Computed values

* monoclinic TiNiGe₂Si₂ in C2: PBE density of states within about 0.2 eV of the Fermi level 0.530 states/eV per atom
* NbWSe3Te in P3m1: r²SCAN+rVV10 density of states within about 0.2 eV of the Fermi level 0.540 states/eV per atom
* SbGaP2 in Pmmn: LDA (remark: doubtful) density of states within about 0.2 eV of the Fermi level 0.340 states/eV per atom
* rock-salt ScSb in Fm-3m: LDA density of states within about 0.2 eV of the Fermi level 0.187 states/eV per atom, mean Fermi velocity 6.510 10⁵ m/s